| Formula | Space group | Case | Theory | Remark | Result |
|---|---|---|---|---|---|
| β-Sr2SiO4 | - | point defect Ir_Si, on 1 of 4 sublattice sites | GGA-PBEsol | doubtful | computed largest Eg near the Fermi energy 1.762 eV |
| CaSc4Ga5 | P4/mmm | - | r²SCAN | - | D(E) averaged from about 0.2 eV below to about 0.2 eV above EF 0.457 states/eV per atom |
| Ti5Se4 | I4/m, tetragonal | - | PBEsol+DMFT | - | maximum PM-phase persistent d-shell moment 0.238 μ_B; largest instantaneous d-shell moment m_inst 1.651 μ_B; quasiparticle mass renormalization 1.280 |
| NbSe2IBr | P-1 | - | r2SCAN+D3(BJ) | - | lattice parameter along the a axis 6.782 angstrom; unit-cell parameter b 6.936 angstrom; c-axis lattice parameter 7.715 angstrom; ρ 5.421 g/cm3; ⟨dNN⟩ 2.584 angstrom; average interlayer spacing 6.807 angstrom |
| MnCrY2O6 | P21/c, monoclinic | (010) slab, 8.5 Å thick film | r2SCAN+rVV10 | not the ground state | ionization energy 4.71 eV |
| GaPt6Ba2Ge | R-3m, rhombohedral | point defect Rb_Ba, on 1 of 6 sublattice sites | r2SCAN+SOC | - | D(E) averaged from about 0.4 eV below to about 0.4 eV above EF 0.355 states/eV per atom |
| Cu2GeS3 | Imm2 | Si substituting for S (next to 2 Cu and 2 Ge), 1 in 15 | r²SCAN | - | D(E) averaged from about 0.4 eV below to about 0.4 eV above EF 0.240 states/eV per atom |
| ordered Cs1.5Rb0.5CuP | Pm, monoclinic | point defect V_Rb (q = 0), 32 atoms per supercell, pure elements as reference | HSE | doubtful: it includes the strain energy of another functional's geometry | energy of formation 0.92 eV |
| Al5NiRh2Ru2 | P4mm, tetragonal | (110) slab, 4.2 Å thick film | GAM | - | D(E) averaged from about 0.2 eV below to about 0.2 eV above EF 0.818 states/eV per atom |
| MoTa4 | R-3m, rhombohedral | - | PET-MAD-S 1.6 (machine-learned potential) | - | lowest ω_opt(Γ) (< 0 if imaginary) 112.2 cm^-1 |
| MoZr2HfC4 | C2/m, monoclinic | (010) slab, 8.1 Å thick film | r²SCAN | - | vacuum work function 3.33 eV |
| B2 IrSc | Pm-3m, cubic | (110) slab, 11.3 Å thick film | HISS | doubtful: it includes the strain energy of another functional's geometry | specific surface energy 2.34 J/m² |
| In2AgAu9 | P4/mmm, tetragonal | - | SG4 | - | D(E) averaged from about 0.4 eV below to about 0.4 eV above EF 0.323 states/eV per atom |
| rutile VO2 | P42/mnm | Ge substituting for O, 1 in 16 | HSE | doubtful: the cells may differ in a second way, such as a distortion that only some of them made, so their differences needn't come from the stated change | substitutional energy 1.04 eV |
| Li2NaAsO4 | Pmn21, orthorhombic | point defect Cl_O (site 2 of 3), on 1 of 16 sublattice sites | GGA-PBEsol | - | total magnetization of the cell 1 μ_B; maximum site-projected spin moment 0.165 μ_B |
| Mo2Ba3O9 | R-3c, rhombohedral | - | r²SCAN | - | harmonic mean of the directional hole effective masses 5.652 m₀ |